## Mn5NiS8 in I-4m2, Cu substituting for Mn (4-fold site), 1 in 10
DFT (PBEsol) results
unit-cell edge length a: 6.709 Å
c-axis length: 9.474 Å
average nearest-neighbor distance at the 4-coordinate dopant site: 2.192 Å
relative change in volume per atom: 0.019 %

## A15 V<sub>3</sub>Sb, Si-on-Sb substitution (Si<sub>Sb</sub>), 1 of 8 replaced
PET-OMat-S (machine-learned potential) results
substitutional energy: -1.0 eV

## RuO3 in P6322, (11-20) surface, 11.8 Å film
HSE06 hybrid DFT results
DOS within ~0.2 eV of E<sub>F</sub>: 0.299 states/eV per atom

## BeP2 in P41212
r2SCAN meta-GGA results
atomic volume: 16 Å³ per atom

## beryllium mercury sulfide (BeHg<sub>3</sub>S<sub>4</sub>) in No. 121, (100)-oriented surface, 14.0 Å slab
r2SCAN meta-GGA results
E<sub>vac</sub> − E<sub>CBM</sub>: 5.7 eV

## intermetallic SrAu<sub>6</sub>Ga<sub>4</sub> in No. 187, neutral Ga vacancy (V<sub>Ga</sub>) (8-fold site), 33-atom host supercell
DFT (PBEsol) results
DOS within ~0.4 eV of E<sub>F</sub>: 0.358 states/eV per atom

## InGa2Al2Sb5 in Cm
DFT (PBEsol) results
polycrystalline longitudinal sound velocity: 4.152 km/s
polycrystalline shear wave velocity: 2.343 km/s
Debye temperature from elastic constants: 250.0 K

## yttrium gallium oxide (Y<sub>3</sub>GaO) in No. 63, Al-on-Ga substitution (Al<sub>Ga</sub>), 1 of 6 replaced
r2SCAN meta-GGA results
DOS within ~0.4 eV of E<sub>F</sub>: 0.680 states/eV per atom

## intermetallic MgSn<sub>2</sub> in No. 189, Au-on-Mg substitution (Au<sub>Mg</sub>), 1 of 12 replaced
DFT (PBEsol) results
remark: doubtful
substitutional energy: -0.3 eV

## intermetallic SrPt<sub>3</sub>Ga<sub>4</sub> in No. 123
r2SCAN meta-GGA results
formation enthalpy: -0.8 eV per atom

## rubidium silver gold hydride (Rb<sub>2</sub>AgAuH<sub>6</sub>) in No. 139, neutral Ag vacancy (V<sub>Ag</sub>), 40-atom supercell, referenced to the pure elements
DFT (PBEsol) results
E<sub>f</sub>: 1.3 eV

## Cs<sub>5</sub>HF<sub>4</sub> in No. 87, (110)-oriented surface, 13.4 Å slab
HSE06 hybrid DFT results
theoretical smallest valence-to-conduction band gap at the same k-point: 3.778 eV

## palladium selenide (PdSe) in No. 131, As-on-Se substitution (As<sub>Se</sub>), doped with 2.78% arsenic
MS-B86bl results
DOS within ~0.4 eV of E<sub>F</sub>: 0.414 states/eV per atom

## tin zinc telluride (SnZnTe<sub>2</sub>), neutral Te vacancy (V<sub>Te</sub>) (next to 3 Sn) in a sheet, 36-atom host supercell
r2SCAN meta-GGA results
remark: doubtful
E<sub>vac</sub> − E<sub>CBM</sub>: 5.1 eV

## Sc6Al2O in Fm-3m, C substituting for O, 1 in 4
DFT-LDA results
remark: doubtful: it includes the strain energy of another functional's geometry
substitutional energy: 5.1 eV

## WPt2Ni2 in C2/m
HSEsol results
DOS within ~0.4 eV of E<sub>F</sub>: 0.509 states/eV per atom

## intermetallic Mg<sub>2</sub>Fe<sub>3</sub>Sn in No. 166
DFT (PBEsol) results
DOS within ~0.4 eV of E<sub>F</sub>: 0.879 states/eV per atom
spin polarization around the Fermi energy: -47.50 %
largest single-site spin moment (m<sub>max</sub>): 2.128 μ_B

## ordered Ga<sub>0.5</sub>Al<sub>0.5</sub>Se<sub>0.5</sub>S<sub>0.5</sub> in No. 164, two-dimensional crystal, thickness 1 layer
HSE06+D3 results
theoretical smallest valence-to-conduction band gap at the same k-point: 3.670 eV

## Fe3SnGe in R-3m, (10-11) surface, 17.0 Å film
DFT (PBEsol) results
WF: 4.6 eV

## GeSe<sub>2</sub> in No. 43, Rh-on-Ge substitution (Rh<sub>Ge</sub>) (site 2 of 2), 1 of 12 replaced
r2SCAN+rVV10 results
cell spin magnetic moment: 1 μ_B
largest single-site spin moment (m<sub>max</sub>): 0.412 μ_B

## MgY2Au in P4/mmm
r2SCAN+D3(BJ)-ATM results
theoretical band gap: 0.0 eV

## HgPb<sub>2</sub>S<sub>2</sub>I<sub>2</sub> in No. 12, (010)-oriented surface, 11.1 Å slab
HSE06 hybrid DFT results
theoretical smallest valence-to-conduction band gap at the same k-point: 3.038 eV

## scandium indium gallium nitride (ScInGaN<sub>3</sub>) in No. 156, neutral Sc vacancy (V<sub>Sc</sub>) (site 1 of 2), 36-atom host supercell
r2SCAN+D3(BJ) results
remark: doubtful: the moment doesn't fit the electron count, so bands are partly filled on this k-mesh
cell spin magnetic moment: 2.845 μ_B
largest single-site spin moment (m<sub>max</sub>): 0.712 μ_B

## ytterbium nickel germanide (YbNi<sub>2</sub>Ge<sub>2</sub>) in No. 139, (100)-oriented surface, 4.0 Å slab
DFT (PBEsol) results
remark: doubtful
DOS within ~0.2 eV of E<sub>F</sub>: 1.398 states/eV per atom